formula & functional & result \\
\hline
Pt (111) on top of RbLaO2 (10-14), lattice match 3 & r2SCAN+rVV10 & minimum distance across the interface d_min 2.02 Å; interface dipole 2.92 eV \\
NbRu (110) on top of Pb2OClF (010) & r2SCAN+rVV10 & minimum distance across the interface d_min 2.43 Å; interface dipole 0.109 eV \\
Fm-3m Pd(100) on I4/mmm Cs2HgO2(110), fit 2 & r2SCAN+rVV10 & minimum distance across the interface d_min 2.17 Å; interface dipole 2.87 eV \\
SrNb4O6 (001) on top of KGa3 (112) & r2SCAN+rVV10 & minimum distance across the interface d_min 2.63 Å; interface dipole -0.429 eV \\
YGa2 (10-11) on top of MgAs4 (100), lattice match 2 & r2SCAN+rVV10 & minimum distance across the interface d_min 2.40 Å; interface dipole -0.0944 eV \\
MnSb (10-10) on top of NaBr (100), lattice match 2 & r2SCAN+rVV10 & minimum distance across the interface d_min 3.55 Å; interface dipole 0.258 eV \\
P21/c MoO2(10-1) on P2/c NiWO4(120) & r2SCAN+rVV10 & minimum distance across the interface d_min 1.97 Å; interface dipole 0.711 eV \\
Ni2In3 (0001) on top of NiSb (0001) & r2SCAN+rVV10 & minimum distance across the interface d_min 2.46 Å; ΔΦ (Ni2In3 relative to NiSb) -0.265 eV \\
Co2MnGe (100) on top of CaS (100) & r2SCAN+rVV10 & minimum distance across the interface d_min 2.52 Å; interface dipole 1.04 eV \\
LiF (100) on top of BP (100) & r2SCAN+rVV10 & minimum distance across the interface d_min 2.84 Å \\
LaRh (001) on top of SrO (100), lattice match 2 & r2SCAN+rVV10 & minimum distance across the interface d_min 2.27 Å; interface dipole 2.08 eV \\
In (001) on top of Ca2ZnN2 (001) & r2SCAN+rVV10 & minimum distance across the interface d_min 2.50 Å; interface dipole 2.44 eV \\
P-6m2 LiPd(10-10) on Pnnm In4Te3(010) & r2SCAN+rVV10 & minimum distance across the interface d_min 2.52 Å; interface dipole 0.251 eV \\
BaMoO4 (112) on top of Cu3VS4 (100) & r2SCAN+rVV10 & minimum distance across the interface d_min 1.96 Å \\
MgCu2 (111) on top of hexagonal CdSe (10-10) & r2SCAN+rVV10 & minimum distance across the interface d_min 2.44 Å; interface dipole -0.259 eV \\
TaN (10-10) [P-6m2] on top of HfSiO4 (110) & r2SCAN+rVV10 & minimum distance across the interface d_min 1.87 Å; interface dipole -0.580 eV \\
Cu (100) on top of PtS2 (0001) & r2SCAN+rVV10 & minimum distance across the interface d_min 2.22 Å; interface dipole -0.687 eV \\
Pm-3m LaAlO3(110) on Pn-3m SiC2N4(110) & r2SCAN+rVV10 & minimum distance across the interface d_min 1.61 Å; interface dipole 0.0665 eV \\
LaZn (110) on top of RuSi (110) & r2SCAN+rVV10 & minimum distance across the interface d_min 2.46 Å; interface dipole -2.09 eV \\
Bi (01-15) on top of Bi2O2Se (101) & r2SCAN+rVV10 & minimum distance across the interface d_min 3.10 Å; interface dipole 0.0818 eV \\
Fm-3m Ag(100) on Cmc21 SrBi2Ta2O9(100) & r2SCAN+rVV10 & minimum distance across the interface d_min 2.23 Å; interface dipole -1.16 eV \\
Nb2Se3 (10-1) on top of BaF2 (110) & r2SCAN+rVV10 & minimum distance across the interface d_min 2.08 Å; interface dipole 1.19 eV \\
Ag (100) on top of Mg2SiO4 (101), lattice match 2 & r2SCAN+rVV10 & minimum distance across the interface d_min 2.27 Å; interface dipole 1.01 eV \\
Pm-3m ScPt3(110) on P21/m PbTi3O7(100) & r2SCAN+rVV10 & minimum distance across the interface d_min 1.96 Å; interface dipole 0.621 eV \\
Au (100) on top of Rb2PtS2 (011) & r2SCAN+rVV10 & minimum distance across the interface d_min 2.64 Å; interface dipole 2.76 eV \\
NiSi (001) on top of tetragonal BaTiO3 (110) & r2SCAN+rVV10 & minimum distance across the interface d_min 1.65 Å \\
P63/mmc Re(0001) on Fm-3m Li2Se(111) & r2SCAN+rVV10 & minimum distance across the interface d_min 2.59 Å; interface dipole 2.77 eV \\
MnPd (001) on top of MgAs4 (101) & r2SCAN+rVV10 & minimum distance across the interface d_min 2.46 Å; interface dipole 0.249 eV \\
Pt (111) on top of AgGaTe2 (101) & r2SCAN+rVV10 & minimum distance across the interface d_min 2.38 Å; interface dipole 0.997 eV \\
Im-3m Ta(100) on P-3m1 SrMg2Bi2(10-11), fit 3 & r2SCAN+rVV10 & minimum distance across the interface d_min 2.96 Å; interface dipole 1.13 eV \\
Y2C (0001) on top of BaAgSb (10-10), lattice match 2 & r2SCAN+rVV10 & minimum distance across the interface d_min 2.97 Å; interface dipole 0.473 eV \\
Nb (100) on top of NdOBr (001) & r2SCAN+rVV10 & minimum distance across the interface d_min 2.75 Å; interface dipole 0.519 eV \\